Calculated properties

Compound	Case	Functional	Remark	Result
In-Ga-O in the amorphous phase (In:Ga at. ratio 1:1)	O atom (bonded to 3 Ga; 3.84 Å from the defect) at interstitial H (charge +1; as a hydroxyl; nearest metals In at 2.4 Å, Ga at 2.4 Å, Ga at 2.5 Å, In at 2.6 Å and In at 3.8 Å)	LAK on r²SCAN geometries	such values missed their lab check; a learned potential made the glass	quadrupole coupling C_Q of ¹⁷O 6.47 MHz
In-Zn-O in the amorphous phase (In:Zn at. ratio 1:2)	O atom (bonded to 3 In and 1 Zn; to 2 In and 2 Zn without the defect; 2.03 Å from the defect) at an O vacancy (charge 0; the missing O was bonded to 1 In and 3 Zn; nearest metals Zn at 1.6 Å, In at 1.6 Å, Zn at 2.2 Å, Zn at 2.8 Å and In at 3.3 Å)	r²SCAN	such values missed their lab check; a learned potential made the glass; it may ionize in a larger cell; the sign means little, as η is near 1	quadrupole coupling C_Q of ¹⁷O 2.36 MHz; field-gradient asymmetry η 0.95
amorphous InGaZnO₄	O atom (neighbours Ga at 1.85 Å (which has 4 O), Zn at 1.99 Å (4 O), Zn at 2.00 Å (4 O), In at 2.44 Å (5 O); 1.94 Å from the defect) at an O vacancy (charge +2; the missing O was bonded to 1 In and 2 Zn; nearest metals Zn at 2.0 Å, In at 2.2 Å, Zn at 2.4 Å, Ga at 2.7 Å and Ga at 2.7 Å)	LAK on r²SCAN geometries	such values missed their lab check; a learned potential made the glass	quadrupole coupling C_Q of ¹⁷O -1.36 MHz; field-gradient asymmetry η 0.46
amorphous indium gallium zinc oxide with an atomic ratio of In:Ga:Zn = 1:4:1	O atom (bonded to 1 In, 1 Ga and 1 Zn; 1.52 Å from the defect) at interstitial H (charge +1; as a hydroxyl; nearest metals Ga at 2.3 Å, In at 2.5 Å, In at 2.5 Å, Ga at 2.6 Å and Ga at 2.8 Å)	HSE06 on r²SCAN geometries	such values missed their lab check; a learned potential made the glass	quadrupole coupling C_Q of ¹⁷O 3.53 MHz
amorphous Ga-Zn oxide (Ga:Zn = 5:1)	O atom (bonded to 3 Ga and 1 Zn; 3.53 Å from the defect) at an O vacancy (charge +2; the missing O was bonded to 2 Ga and 2 Zn; nearest metals Ga at 2.2 Å, Ga at 2.4 Å, Zn at 2.5 Å, Zn at 2.8 Å and Ga at 3.4 Å)	LAK on r²SCAN geometries	such values missed their lab check; a learned potential made the glass	quadrupole coupling C_Q of ¹⁷O 2.26 MHz
amorphous In-Zn oxide (In:Zn = 2:1)	O atom (bonded to 4 In; 2.40 Å from the defect) at interstitial H (charge +1; as a hydroxyl; nearest metals Zn at 2.3 Å, In at 2.6 Å, In at 2.7 Å, In at 2.8 Å and In at 3.0 Å)	r²SCAN	such values missed their lab check; a learned potential made the glass	quadrupole coupling C_Q of ¹⁷O 3.24 MHz; field-gradient asymmetry η 0.58
In-Ga-O in the amorphous phase (In:Ga at. ratio 1:2)	O atom (bonded to 1 In and 2 Ga; 3.10 Å from the defect) at interstitial H (charge -1; as a hydroxyl; nearest metals Ga at 2.5 Å, In at 2.7 Å, Ga at 2.8 Å, Ga at 3.0 Å and In at 3.1 Å)	HSE06 on r²SCAN geometries	such values missed their lab check; a learned potential made the glass; metals trap two of the electrons, and in HSE06 such forms are almost never as stable as charge +1	quadrupole coupling C_Q of ¹⁷O 4.62 MHz
amorphous In-Ga-Zn oxide (In:Ga:Zn = 2:1:1)	O atom (bonded to 2 In and 2 Zn at 1.99 to 2.23 Å), defect-free, quenched sample 8	r²SCAN	such values missed their lab check; a learned potential made the glass; the sign means little, as η is near 1	quadrupole coupling C_Q of ¹⁷O -1.65 MHz; field-gradient asymmetry η 0.90
amorphous In-Ga-Zn oxide (In:Ga:Zn = 1:3:6)	O atom (bonded to 1 Ga and 3 Zn; 2.58 Å from the defect) at interstitial H (charge -1; as H on metal; nearest metals Zn at 1.7 Å, Zn at 1.9 Å, Zn at 2.0 Å, Zn at 3.1 Å and Zn at 3.4 Å)	r²SCAN	such values missed their lab check; a learned potential made the glass; usually not the lowest form at this charge; includes a lasting rearrangement of the glass	quadrupole coupling C_Q of ¹⁷O 3.12 MHz; field-gradient asymmetry η 0.75
In-Ga-O in the amorphous phase (In:Ga at. ratio 2:1)	O atom (bonded to 2 In and 1 Ga at 1.83 to 2.18 Å), quenched, defect-free, sample ID 6	HSE06 on r²SCAN geometries	such values missed their lab check; a learned potential made the glass	quadrupole coupling C_Q of ¹⁷O 5.56 MHz
amorphous indium gallium zinc oxide with an atomic ratio of In:Ga:Zn = 1:2:1	O atom (bonded to 1 In and 2 Ga; to 1 In and 3 Ga without the defect; 3.30 Å from the defect) at interstitial H (charge -1; as a hydroxyl; nearest metals In at 2.7 Å, In at 2.9 Å, Ga at 3.1 Å, Ga at 3.2 Å and In at 3.2 Å)	LAK on r²SCAN geometries	such values missed their lab check; a learned potential made the glass; metals trap two of the electrons, and in HSE06 such forms are almost never as stable as charge +1; includes a lasting rearrangement of the glass	quadrupole coupling C_Q of ¹⁷O 4.60 MHz
In-Ga-O in the amorphous phase (In:Ga at. ratio 3:1)	O atom (bonded to 2 In and 1 Ga; 2.61 Å from the defect) at an O vacancy (charge +2; the missing O was bonded to 2 In and 2 Ga; nearest metals Ga at 2.3 Å, In at 2.3 Å, Ga at 2.4 Å, In at 2.6 Å and Ga at 3.4 Å)	r²SCAN	such values missed their lab check; a learned potential made the glass; includes a lasting rearrangement of the glass	quadrupole coupling C_Q of ¹⁷O 6.15 MHz; field-gradient asymmetry η 0.47
amorphous indium gallium zinc oxide with an atomic ratio of In:Ga:Zn = 4:1:1	O atom (bonded to 3 In and 1 Zn; 3.56 Å from the defect) at interstitial H (charge +1; as a hydroxyl; nearest metals Ga at 2.7 Å, In at 2.7 Å, In at 2.8 Å, In at 2.9 Å and In at 3.0 Å)	HSE06 on r²SCAN geometries	such values missed their lab check; a learned potential made the glass; includes a lasting rearrangement of the glass	quadrupole coupling C_Q of ¹⁷O -2.07 MHz
Ga-Zn-O in the amorphous phase (Ga:Zn at. ratio 1:1)	O atom (bonded to 2 Ga and 1 Zn; 2.73 Å from the defect) at an O vacancy holding one H (charge -1; as H on metal; the missing O was bonded to 2 Ga and 1 Zn; nearest metals Ga at 1.2 Å, Ga at 1.8 Å, Zn at 2.1 Å, Ga at 3.4 Å and Ga at 3.7 Å)	HSE06 on r²SCAN geometries	such values missed their lab check; a learned potential made the glass; metals trap two of the electrons	quadrupole coupling C_Q of ¹⁷O 5.54 MHz
amorphous Ga₂O₃	O atom (bonded to 3 Ga; 2.26 Å from the defect) at interstitial H (charge +1; as a hydroxyl; nearest metals Ga at 2.4 Å, Ga at 2.4 Å, Ga at 2.5 Å, Ga at 2.5 Å and Ga at 2.6 Å)	HSE06 on r²SCAN geometries	such values missed their lab check; a learned potential made the glass	quadrupole coupling C_Q of ¹⁷O 5.33 MHz
amorphous In2O3	O atom (bonded to 4 In at 2.07 to 2.41 Å), defect-free, quenched sample 7	HSE06 on r²SCAN geometries	such values missed their lab check; a learned potential made the glass	quadrupole coupling C_Q of ¹⁷O -3.30 MHz
amorphous indium gallium zinc oxide with an atomic ratio of In:Ga:Zn = 3:2:1	O atom (bonded to 2 In and 1 Ga at 2.00 to 2.18 Å), quenched, defect-free, sample ID 8	r²SCAN	such values missed their lab check; a learned potential made the glass	quadrupole coupling C_Q of ¹⁷O 4.93 MHz; field-gradient asymmetry η 0.70
Ga-Zn-O in the amorphous phase (Ga:Zn at. ratio 1:5)	O atom (bonded to 2 Ga and 2 Zn; 2.88 Å from the defect) at an O vacancy (charge 0; the missing O was bonded to 1 Ga and 2 Zn; nearest metals Zn at 1.6 Å, Zn at 1.6 Å, Ga at 1.6 Å, Zn at 3.2 Å and Zn at 3.4 Å)	LAK on r²SCAN geometries	such values missed their lab check; a learned potential made the glass; the sign means little, as η is near 1	quadrupole coupling C_Q of ¹⁷O 3.66 MHz
In-Zn-O in the amorphous phase (In:Zn at. ratio 5:1)	O atom (bonded to 4 In; 2.60 Å from the defect) at an O vacancy with one H 2.8 Å away (charge -1; as H on metal; the missing O was bonded to 3 In; the metals nearest to the vacant site are In at 1.5 Å, In at 1.9 Å, In at 2.3 Å, In at 2.8 Å and In at 3.4 Å)	LAK on r²SCAN geometries	such values missed their lab check; a learned potential made the glass; metals trap two of the electrons, and in HSE06 such forms are almost never as stable as charge +1	quadrupole coupling C_Q of ¹⁷O 2.25 MHz
In-Ga-O in the amorphous phase (In:Ga at. ratio 1:5)	O atom (bonded to 1 In and 2 Ga; 3.84 Å from the defect) at interstitial H (charge -1; as H on metal; nearest metals Ga at 1.5 Å, Ga at 2.3 Å, Ga at 2.9 Å, Ga at 3.3 Å and In at 3.4 Å)	r²SCAN	such values missed their lab check; a learned potential made the glass; usually not the lowest form at this charge	quadrupole coupling C_Q of ¹⁷O 5.56 MHz; field-gradient asymmetry η 0.36
amorphous In-Zn oxide (In:Zn = 1:3)	O atom (bonded to 4 Zn; 3.33 Å from the defect) at an O vacancy with one H 3.9 Å away (charge -1; as H on metal; the missing O was bonded to 1 In and 3 Zn; the metals nearest to the vacant site are Zn at 1.5 Å, Zn at 1.7 Å, Zn at 1.8 Å, Zn at 2.6 Å and Zn at 2.9 Å)	LAK on r²SCAN geometries	such values missed their lab check; a learned potential made the glass; metals trap two of the electrons, and in HSE06 such forms are almost never as stable as charge +1	quadrupole coupling C_Q of ¹⁷O -1.66 MHz
amorphous indium gallium zinc oxide with an atomic ratio of In:Ga:Zn = 5:1:3	O atom (bonded to 3 In and 1 Zn; 3.10 Å from the defect) at an O vacancy holding one H (charge +1; as H on metal; the missing O was bonded to 3 In and 1 Zn; nearest metals Zn at 1.9 Å, In at 2.1 Å, In at 2.2 Å, In at 2.8 Å and Zn at 3.0 Å)	r²SCAN	such values missed their lab check; a learned potential made the glass	quadrupole coupling C_Q of ¹⁷O 2.39 MHz; field-gradient asymmetry η 0.37
amorphous indium gallium zinc oxide with an atomic ratio of In:Ga:Zn = 1:1:4	O atom (bonded to 2 In and 2 Zn; 2.79 Å from the defect) at an O vacancy with one H 3.6 Å away (charge -1; as H on metal; the missing O was bonded to 2 In and 2 Zn; the metals nearest to the vacant site are In at 1.8 Å, In at 2.1 Å, Zn at 2.3 Å, Zn at 2.4 Å and In at 3.5 Å)	LAK on r²SCAN geometries	such values missed their lab check; a learned potential made the glass; it may ionize in a larger cell; metals trap two of the electrons, and in HSE06 such forms are almost never as stable as charge +1; the sign means little, as η is near 1	quadrupole coupling C_Q of ¹⁷O 3.37 MHz
In-Zn-O in the amorphous phase (In:Zn at. ratio 1:5)	O atom (bonded to 4 Zn; 2.47 Å from the defect) at interstitial H (charge -1; as H on metal; nearest metals Zn at 1.7 Å, Zn at 1.7 Å, Zn at 1.7 Å, Zn at 3.3 Å and Zn at 3.4 Å)	HSE06 on r²SCAN geometries	such values missed their lab check; a learned potential made the glass; usually not the lowest form at this charge	quadrupole coupling C_Q of ¹⁷O 1.88 MHz
amorphous In-Ga-Zn oxide (In:Ga:Zn = 2:1:3)	O atom (bonded to 2 In and 1 Ga; 2.96 Å from the defect) at an O vacancy (charge 0; the missing O was bonded to 2 In and 1 Zn; nearest metals In at 2.0 Å, Zn at 2.3 Å, In at 2.6 Å, Zn at 2.6 Å and In at 3.0 Å)	HSE06 on r²SCAN geometries	such values missed their lab check; a learned potential made the glass; it may ionize in a larger cell; the sign means little, as η is near 1	quadrupole coupling C_Q of ¹⁷O 5.27 MHz
amorphous In-Ga-Zn oxide (In:Ga:Zn = 2:1:2)	O atom (bonded to 2 In and 1 Ga; to 3 In and 1 Ga without the defect; 2.69 Å from the defect) at an O vacancy holding one H (charge -1; as H on metal; the missing O was bonded to 2 In and 1 Ga; nearest metals Ga at 1.6 Å, In at 1.6 Å, In at 2.8 Å, Ga at 3.2 Å and Zn at 3.5 Å)	r²SCAN	such values missed their lab check; a learned potential made the glass; it may ionize in a larger cell; metals trap two of the electrons, and in HSE06 such forms are almost never as stable as charge +1	quadrupole coupling C_Q of ¹⁷O 4.15 MHz; field-gradient asymmetry η 0.44
amorphous indium gallium zinc oxide with an atomic ratio of In:Ga:Zn = 1:1:2	O atom (bonded to 1 In, 1 Ga and 1 Zn at 1.82 to 2.10 Å), quenched, defect-free, sample ID 7	r²SCAN	such values missed their lab check; a learned potential made the glass	quadrupole coupling C_Q of ¹⁷O 4.42 MHz; field-gradient asymmetry η 0.20
Ga-Zn-O in the amorphous phase (Ga:Zn at. ratio 2:1)	O atom (bonded to 2 Ga and 1 Zn; 2.56 Å from the defect) at interstitial H (charge +1; as a hydroxyl; nearest metals Ga at 2.5 Å, Ga at 2.6 Å, Ga at 2.7 Å, Zn at 2.9 Å and Ga at 2.9 Å)	HSE06 on r²SCAN geometries	such values missed their lab check; a learned potential made the glass; includes a lasting rearrangement of the glass	quadrupole coupling C_Q of ¹⁷O 5.33 MHz
amorphous indium gallium zinc oxide with an atomic ratio of In:Ga:Zn = 5:1:6	O atom (bonded to 1 Ga and 2 Zn; 3.01 Å from the defect) at interstitial H (charge -1; as a hydroxyl; nearest metals Zn at 2.6 Å, In at 2.7 Å, Ga at 2.8 Å, In at 2.9 Å and In at 2.9 Å)	LAK on r²SCAN geometries	such values missed their lab check; a learned potential made the glass; it may ionize in a larger cell; metals trap two of the electrons, and in HSE06 such forms are almost never as stable as charge +1	quadrupole coupling C_Q of ¹⁷O 2.91 MHz